crystal & space group & functional & result \\
\hline
Ir$_{4}$PdAl$_{5}$ & #123 & r²SCAN & average Ir Bader charge -2.36 e; average Pd Bader charge -1.59 e; average Al Bader charge 2.21 e \\
Pt$_{5}$IrSe$_{12}$ & #12 & r²SCAN+rVV10 & average Pt Bader charge 0.15 e; average Ir Bader charge 0.26 e; average Se Bader charge -0.09 e \\
LiEuB$_{3}$S$_{6}$ & #9 & r²SCAN & average Li Bader charge 0.90 e; average Eu Bader charge 1.56 e; average B Bader charge 1.78 e; average S Bader charge -1.30 e \\
C$_{9}$H$_{12}$BrN$_{3}$O$_{4}$S & #2 & r²SCAN+rVV10 & average C Bader charge 0.50 e; average H Bader charge 0.09 e; average O Bader charge -1.28 e; average N Bader charge -1.34 e; average S Bader charge 3.65 e; average Br Bader charge -0.05 e \\
ZrCuSiAs & P4/nmm & r²SCAN & average Zr Bader charge 1.59 e; average Cu Bader charge 0.12 e; average Si Bader charge -0.63 e; average As Bader charge -1.09 e \\
HfPtGe & Pnma & r²SCAN & average Hf Bader charge 1.70 e; average Pt Bader charge -1.22 e; average Ge Bader charge -0.48 e \\
Mg$_{5}$NiAu$_{6}$ & #71 & r²SCAN & average Mg Bader charge 1.62 e; average Ni Bader charge 0.23 e; average Au Bader charge -1.39 e \\
Ti3SnO & Cmcm & r²SCAN & average Ti Bader charge 1.04 e; average Sn Bader charge -1.60 e; average O Bader charge -1.52 e \\
Ca$_{2}$TaPt$_{3}$Si$_{4}$ & #115 & r²SCAN & average Ca Bader charge 1.43 e; average Ta Bader charge 1.12 e; average Pt Bader charge -1.89 e; average Si Bader charge 0.42 e \\
Sr$_{3}$Pt$_{3}$Ga$_{8}$ & #12 & r²SCAN & average Sr Bader charge 1.33 e; average Pt Bader charge -1.40 e; average Ga Bader charge 0.03 e \\
In3MoO7 & P21 & r²SCAN+U & average In Bader charge 1.99 e; average Mo Bader charge 2.69 e; average O Bader charge -1.24 e \\
Pt$_{5}$Sn$_{2}$ & #123 & r²SCAN & average Pt Bader charge -0.47 e; average Sn Bader charge 1.17 e \\